First-principles data

| compound | space group | theory | net moment [μB per atom] |
|---|---|---|---|
| Am2Br6K | P-31m | r2SCAN+rVV10 | 1.4 |